Computed values

HSE06 (on a learned potential's structures, which DFT didn't relax again where its forces were small, with any size correction from that potential's own relaxations, and in HSE06's lattice) predicts that calcite-type GaBO3 has a migration barrier for interstitial H along the easiest path, by HSE06 of 0.74 eV.

a search for hops corrected in HSE06 (with a learned potential, which alone relaxed some or all structures) gives Ca2GeO4 (Pnma) (ion: H, by: interstitial, directions: 1) a migration barrier for interstitial H along the easiest path, by HSE06 of 0.389 eV.

a search for hops corrected in HSE06 (with a learned potential, which alone relaxed some or all structures) gives zircon-type GdVO4 (ion: H, by: interstitial, directions: 1) a migration barrier for interstitial H along the easiest path, by HSE06 of 0.358 eV.

a search for hops corrected in HSE06 (with a learned potential, which alone relaxed some or all structures) predicts that Nd3FeO6 (Cmc21) (ion: H, by: interstitial, directions: 1) has a migration barrier for interstitial H along the easiest path, by HSE06 of 0.419 eV.

a search for hops corrected in HSE06 (with a learned potential, which alone relaxed some or all structures) gives Li3Cr2VO6 (C2/m) (ion: H, by: interstitial, directions: 1) (remark: here with no correction for the supercell's size) a migration barrier for interstitial H along the easiest path, by HSE06 of 0.563 eV.

a search for hops corrected in HSE06 (with a learned potential, which alone relaxed some or all structures) gives orthorhombic LaGaO3 (Pnma) a migration barrier for interstitial H along the easiest path, by HSE06 of 0.36 eV.

a search for hops corrected in HSE06 (with a learned potential, which alone relaxed some or all structures) predicts that Ba2TaO5 (Pnma) has a migration barrier for interstitial H along the easiest path, by HSE06 of 0.429 eV.

a search for hops corrected in HSE06 (with a learned potential, which alone relaxed some or all structures) predicts that calcite-type VBO3 (R-3c) has a migration barrier for interstitial H along the easiest path, by HSE06 of 0.883 eV.